DFT results

Hf2Ni (I4/mcm) by PET-OMat-S (machine-learned potential) → lowest ω_opt(Γ) (< 0 if imaginary) 69.68 1/cm
Hg6S3SeTe2 (C2/m) by PET-OMat-S (machine-learned potential) → lowest ω_opt(Γ) (< 0 if imaginary) -132.1 1/cm
In2GaAsSb2 (P3m1), +1.5% biaxial strain in the (0001) plane, other dimensions held by PBEsol → lowest ω_opt(Γ) (< 0 if imaginary) 24.61 1/cm
ordered Cs₀.₅Rb₀.₅NaS (P4mm) by PBEsol → lowest ω_opt(Γ) (< 0 if imaginary) 58.51 1/cm, mean electronic dielectric constant ε∞ 3.851, isotropically averaged refractive index n(λ → ∞) 1.962, birefringence (ne − no) 0.007